Simulation summary

PBE0-D3(BJ) gives the gas-phase reaction TaF5(NCMe) → TaF5 + MeCN (NCMe: acetonitrile) a Ta-L bond length in the reactant (L = leaving ligand, bound through N) of 2.298 Å, a summed Wiberg-Mayer bond order to the departing ligand of 0.34, a relaxed bond stiffness (inverse compliance) of the bond being cleaved of 102 N/m, a net Bader charge on the leaving group in the reactant of 0.09 e and a non-ZPE-corrected dissociation energy to fragments in their unrelaxed geometries of 130 kJ/mol.